Calculated properties

Measurements on unstrained TlCl (NaCl structure, Fm-3m) find a density of 6.37 g/cm³. DFT-PBEsol predicts that rock-salt thallium chloride (+2% isotropic strain within the (110) plane) has a D_calc of 6.169 g/cm^3, an average nearest-neighbor distance ⟨d_NN⟩ of 3.163 Å, a d_min(Tl–first shell) of 3.163 Å, a maximum first-shell bond length around thallium of 3.228 Å and an ε_zz (z normal to the (110) plane) of -2.142 %.
DFT-PBEsol predicts that Pb2ScLiO6 in No. 146 has a theoretical energy band gap of 1.20 eV.
HSE12s predicts that Ti5Co2 in C2/c (-2% uniaxial strain along [010]) (remark: doubtful: the average over energy may be far from the value at the Fermi level itself, and can even change the other way) has a near-Fermi-level density of states (DOS, window half-width ≈ 0.4 eV) of 0.496 states/eV per atom.
TASK gives KB2BiO6 in No. 148 an average electron effective mass of 1.34 m0.
hybrid DFT (HSE06) gives Sr3SiS in No. 221 an average volume per atom of 34.6 A^3/atom.
DFT-PBEsol predicts that SrCaO2 in P-3m1 (P-3m1 order with 12% unlike pairs) has a relative energy vs. the P-3m1 ordering with 25% heteroatomic pairs of 0.673 meV atom⁻¹.
hybrid DFT (HSE06) gives SnZnSSe in No. 186 (+0.5% isotropic strain within the (0001) plane) a theoretical minimum direct band gap of 1.436 eV.
LAK predicts that SrAg6F8 in R-3 has a theoretical minimum direct band gap of 1.342 eV.
CHGNet 0.3.0+D3(BJ) (machine-learned potential) predicts that wolframite InTaO4 in P2/c (-2% biaxial strain in the (010) plane) has an E(ε) − E(0) of 6.561 meV atom⁻¹ and a mean biaxial stress (tension positive) of -4.282 GPa.
hybrid DFT (HSE06) gives Ga2Al2NSb3 in Cm a theoretical energy band gap of 0.00 eV.
DFT-PBEsol predicts that HfSn3S6Se2 in C2 has an average volume per atom of 23.8 A^3/atom.
MACE-MPA-0 (machine-learned potential) predicts that Ga2Al4P3As3 in Cm has a bulk modulus B_0 of 84 GPa.